Calculations on Pt8Al (Cmmm) with DFT (r2SCAN) yield a density ρ of 19.46 g/cm3, an E_compound − E_competing phases of 21 meV per atom, a cohesive energy of 5.75 eV/atom and a N(E_F) of 1.14 per eV per atom.

With DFT (r2SCAN), we obtain for the (121) surface plane of tetragonal Ga₄GeS₂Sn (No. 82) a surface energy σ of 0.58 J m⁻².